The (11-20) surface of In5N3P2 (R3m) (7.5 Å film) was studied in r2SCAN+D3(BJ)-ATM, where its E_vac − E_CBM equals 4.59 eV.
Within MS-B86bl, the (10-10) surface plane of Y3PtAl3Si2 (yttrium platinum aluminum silicide) (P-62m) (11.8 Å thick layer) is found to have a work function of 2.80 eV.
Within DFT (LDA), a neutral Sb-on-As antisite (site 3 of 7) in Ga7AlAs7Sb (R3m) (48-atom cell, from the pure elements) (remark: doubtful: it includes the strain energy of another functional's geometry) is found to have an energy of formation of 0.59 eV.
Within PET-OMAD-S (machine-learned potential), a neutral In interstitial in Au12In3Bi intermetallic (Amm2) (pure-element reservoirs, 32-atom supercell) (remark: doubtful: the cell, or its vacuum, may be too small for this result) is found to have an energy of formation of 1.65 eV.
Within PET-OMat-S (machine-learned potential), LiTiFePt intermetallic (F-43m) is found to have a V/N of 13.3 Å^3/atom.
Ag substituting for Hg in ordered Hg0.25Zn0.75Se (P3m1) (1/4 substitution) was studied in DFT (r2SCAN), where its lattice parameter along the a axis equals 4.049 Å, its lattice parameter c equals 13.57 Å, its average bond length at the dopant site (4 nearest neighbors) equals 2.577 Å and its relative variation of the volume per atom equals -1.018 %.
A (100) slab of CaPdAgSi2 (calcium palladium silver silicide) (approximately 10 Å thick, with Cu on the outermost Ag sites) was studied in DFT-PBEsol, where its average nearest-neighbor distance equals 2.527 Å, its thickness d from the bottommost to the topmost atom equals 8.787 Å and its first-neighbor distance from a substitutional site to the film's host atoms equals 2.336 Å.
IrCo3Ni4 (C2/m) was studied in DFT (LDA), where its electronic DOS in a window of about ±0.4 eV centered on the Fermi energy equals 1.315 states/eV per atom, its spin polarization around the Fermi energy equals -45.07 % and its highest spin magnetic moment among all atomic sites equals 1.629 μB.
Cs4RhO4 (cesium rhodium oxide) (C2/m) was studied in hybrid DFT (HSE06), where its V/N equals 25.1 Å^3/atom.
Ta3Cd2 (I4/mmm) was studied in DFT-PBEsol, where its electronic DOS in a window of about ±0.4 eV centered on the Fermi energy equals 0.553 states/eV per atom.
Within DFT-PBEsol, N substituting for O in Ag5Pb2O6 (silver lead oxide) (P-31m) (1/12 substitution) is found to have a substitutional energy of 2.92 eV.
The neutral Zn vacancy in NiCuZnAl intermetallic (P4mm) (calculated in a cell of 32 atoms) was studied in HSE12, where its electronic DOS in a window of about ±0.4 eV centered on the Fermi energy equals 0.240 states/eV per atom.
The (11-20) surface plane of BaMg2Ag4Zn intermetallic (R-3m) (4.6 Å thick layer) was studied in hybrid DFT (HSE06) (remark: doubtful: it includes the strain energy of another functional's geometry), where its surface energy per unit area equals 0.64 J m⁻².
Cd substituting for Bi (next to 8 Bi and 4 Sr) in ordered Sr0.5Ca0.5Bi3 (P4/mmm) (1/24 substitution) was studied in DFT (r2SCAN) (remark: doubtful), where its electronic DOS in a window of about ±0.4 eV centered on the Fermi energy equals 0.498 states/eV per atom.
TiSnTaS6 (titanium tin tantalum sulfide) (Cm) was studied in rev-vdW-DF2, where its electronic DOS in a window of about ±0.2 eV centered on the Fermi energy equals 0.298 states/eV per atom.
Sn4SO7 (R3) was studied in DFT (r2SCAN), where its density equals 7.074 g cm⁻³, its average nearest-neighbor distance equals 2.119 Å, its lattice parameter along the a axis equals 7.589 Å, its lattice parameter c equals 8.739 Å, its mean interatomic distance between oxygen and its 3 nearest neighbouring atoms equals 2.129 Å and its mean interatomic distance between sulfur and its 3 nearest neighbouring atoms equals 2.392 Å.
The (100) surface plane of LaIr2Al2 intermetallic (P4/nmm) (10.7 Å thick layer) was studied in MS-B86bl (remark: doubtful), where its electronic DOS in a window of about ±0.2 eV centered on the Fermi energy equals 0.604 states/eV per atom.
Within DFT-PBEsol, a neutral Rh vacancy (site 3 of 3) in Sr2Rh5Ge4 (Fmmm) (33-atom cell) is found to have an electronic DOS in a window of about ±0.4 eV centered on the Fermi energy of 0.399 states/eV per atom.
Within WC, vanadium substituting for Al (next to 6 Al and 6 Co) in Co2Al5 intermetallic (P63/mmc) (1/20 substitution) is found to have an electronic DOS in a window of about ±0.4 eV centered on the Fermi energy of 0.354 states/eV per atom.
Within PET-OMat-S (machine-learned potential), Ti8AgPdZn2 intermetallic (I4/mmm) is found to have an E_f of -0.21 eV per atom.
Within PET-OMat-S (machine-learned potential), RuRh5Al6 intermetallic (Immm) is found to have a V/N of 13.5 Å^3/atom.
MgTa2S4 (magnesium tantalum sulfide) (Pnnm) was studied in SOGGA, where its Voigt–Reuss–Hill shear modulus equals 63.59 GPa, its Hill-averaged Young's modulus equals 157.2 GPa, its Voigt-Reuss-Hill Poisson ratio ν_VRH equals 0.236, its polycrystalline longitudinal sound velocity equals 5.114 km s⁻¹, its shear sound speed (polycrystalline) equals 3.006 km s⁻¹ and its θD from the mean sound velocity equals 383.2 K.
A neutral Si interstitial in SnSi15 (P3m1) (64-atom cell) was studied in TM (remark: doubtful: a label or description may not fit the structure that was computed), where its electronic DOS in a window of about ±0.4 eV centered on the Fermi energy equals 0.104 states/eV per atom.
Within DFT (LDA), the neutral Ni vacancy (12-fold site) in Ni2Ge (nickel germanide) (P-62m) (calculated in a cell of 27 atoms) is found to have an electronic DOS in a window of about ±0.4 eV centered on the Fermi energy of 0.474 states/eV per atom.